Simulation summary

1. RhCu4Zn5(110) (No. 123), 8.3 Å film: r²SCAN+SOC work function Φ 4.74 eV
2. TaWCo4 (P-3m1), (10-10) surface, 12.1 Å film: GGA-PBEsol work function Φ 4.42 eV